crystal & system & functional & result \\
\hline
Si(001)-(2×1):Br & neutral In atom on Si's site, 2.36 nm² surface cell & r2SCAN+rVV10 & average In–host bond length for In in the sixth atomic layer 2.53 Å; mean indium–host bond length in the ninth atomic layer 2.53 Å; d̄(In–host), top layer, without the site's Br 2.56 Å \\
unpassivated clean AlAs(110) surface & neutral In atom on Al's site, 1.36 nm² surface cell & r2SCAN+rVV10 & ⟨d(In–host)⟩ for the bonds of In in the top atomic layer 2.58 Å; average bond length between In in the second atomic layer and its host neighbors 2.63 Å; ⟨d(In–host)⟩ for In in atomic layer 3 2.61 Å; average In bond length to host neighbours, 4th atomic layer 2.60 Å; average In–host bond length for In in the sixth atomic layer 2.59 Å \\